Crystal  Symmetry  Method  Result
CaIrPtGe2  P4/nmm  r²SCAN  average volume per atom 18.3 Å^3/atom
FeNi5  Cmmm  r²SCAN  E_f -0.08 eV per atom